DFT results

cadmium zinc tin oxide (CdZnSn₂O₆) (R3, rhombohedral) was studied in PBEsol, where its elastic Debye temperature equals 370.2 K.

Within PET-MAD-S 1.6 (machine-learned potential), intermetallic AgAl₃ (Pm3̄m, cubic) is found to have a volume of 16.1 Å³ per atom.

Within MACE-MPA-0 (machine-learned potential), Al₃P₂As (P3m1, trigonal) is found to have a shear modulus (Hill average) of 41.08 GPa, a Young's modulus (Hill average) of 107.4 GPa, an elastic constant C11 of 157.2 GPa, an elastic constant C12 of 64.91 GPa, an elastic constant C13 of 55.10 GPa and an elastic constant C33 of 169.0 GPa.

Within PBEsol, cadmium mercury zinc telluride (CdHgZnTe₃) (Imm2, orthorhombic) is found to have a bulk modulus of 44 GPa.

ordered Si₀.₅Ge₀.₃₇₅Sn₀.₁₂₅ (Cm, monoclinic) (+2.4% uniaxial strain along [010], other dimensions held) was studied in PET-MAD-S 1.6 (machine-learned potential), where its energy relative to the unstrained cell equals 5.278 meV/atom and its uniaxial stress, positive in tension equals 3.052 GPa.

Within PW91, intermetallic MnAu (Pm3̄m, cubic) (on the lattice of MnHg) is found to have a magnetic moment of 0.00 μB per atom.

Within optB88-vdW, intermetallic W₂Mo₅ (C2/m, monoclinic) is found to have a density of states within about 0.2 eV of the Fermi level of 0.579 states/eV per atom.

cubic perovskite lead titanium oxide was studied in PBEsol, where its formation energy equals -2.35 eV per atom. When PbTiO3 (distorted CaTiO3 type, P4mm) is measured, the formation enthalpy is -286.5 kcal/mol (298 K).

Within PBE+D3(BJ), CdIn2SiO6 (P-6m2) is found to have a lattice constant a of 3.483 Å, a lattice constant c of 12.35 Å, a density of 5.967 g/cm³ and a mean distance to the nearest neighbour of 1.951 Å.

TiSiO4 (P-421m) was studied in PBE (remark: without LO-TO splitting), where its highest zone-center phonon equals 834 cm⁻¹.

Within PBEsol, barium zirconium titanium oxide (Ba₂ZrTiO₆) (Amm2, orthorhombic) (+3% biaxial strain in the (001) plane) is found to have a volume of 14.4 Å³ per atom.

Within PBE, tin hafnium oxide (SnHf₃O₈) (Cmmm, orthorhombic) is found to have a volume of 12.7 Å³ per atom.

Within PBE, CrNb3S6 (P6322) (no spin) is found to have a density of states within about 0.4 eV of the Fermi level of 0.496 states/eV per atom.

HfSi₄C₅ (I4̄, tetragonal) was studied in PET-MAD-S 1.6 (machine-learned potential), where its volume equals 11.3 Å³ per atom.

Fe₂GeO (Cmmm, orthorhombic) was studied in PBEsol, where its density of states within about 0.2 eV of the Fermi level equals 0.748 states/eV per atom, its mean Fermi velocity equals 2.592 10⁵ m/s, its spin polarisation near the Fermi level equals -37.37 % and its largest spin moment on one atom equals 2.445 μB.

Within r2SCAN+D3(BJ), W₂Mo₂S₇Se (Pm, monoclinic) is found to have a volume of 18.2 Å³ per atom.

Within PBE+D3, magnesium zinc oxide (Mg₃Zn₄O₇) (R3m, rhombohedral) (R3m order with 29% unlike pairs) is found to have an electron effective mass of 0.24 electron masses.

Within PBE, TiYAl2O6 (P4/mmm) is found to have a density of 4.810 g/cm³, a mean distance to the nearest neighbour of 1.975 Å, a lattice constant a of 3.683 Å, a lattice constant c of 7.296 Å and a mean distance from the Ti site to its 12 nearest neighbours of 2.576 Å.

In₄O₄SSe (Pmmm, orthorhombic) (+1% biaxial strain in the (001) plane) was studied in PBE (remark: doubtful), where its density of states within about 0.2 eV of the Fermi level equals 0.027 states/eV per atom.

spinel CoNi₂S₄ (Fd3̄m, cubic) (+2.4% biaxial strain in the (001) plane, other dimensions held) was studied in r2SCAN, where its density of states within about 0.4 eV of the Fermi level equals 0.540 states/eV per atom, its energy relative to the unstrained cell equals 15.34 meV/atom and its mean in-plane stress, positive in tension equals 6.608 GPa.

Within PBEsol, intermetallic CoAl₃ (Pm3̄m, cubic) (-1.5% uniaxial strain along [111]) is found to have a volume of 13.2 Å³ per atom.

Within CHGNet 0.3.0 (machine-learned potential), strontium iron oxide (SrFe₂O₃) (Cmmm, orthorhombic) (remark: doubtful: it relaxed to a cell whose proportions differ from the given one's by over 8%) is found to have a volume of 14.5 Å³ per atom.

titanium molybdenum telluride (TiMoTe₄) (P2₁/m, monoclinic) was studied in PBE+D3(BJ), where its density of states within about 0.4 eV of the Fermi level equals 0.456 states/eV per atom.

Within r2SCAN, ScNbCS (R3m, rhombohedral) is found to have a volume of 14.4 Å³ per atom.